DFT results

r2SCAN meta-GGA gives a (0001) slab of Mo2Ga2C (P63/mmc) a work function of 4.58 eV.
r2SCAN meta-GGA gives Sr2PtCu (P21/m) a bulk elastic modulus of 42 GPa.